Simulation summary

monoclinic Ba1 Mn1 O2 [C2/c, no. 15]
functional: r2SCAN+U
max. atomic moment: 3.64 μB
saturation magnetisation μ_0M_s: 0.00 T
FM stabilisation energy against the most favourable competing order: -123 meV per magnetic atom

Sc3Sn [Pm-3n]
functional: r2SCAN
remark: the magnetic order is undecided
max. atomic moment: 0.20 μB
saturation magnetisation μ_0M_s: 0.12 T
magnitude of the spin polarisation of the Fermi-level density of states: 26 %
FM stabilisation energy against the most favourable competing order: 4 meV per magnetic atom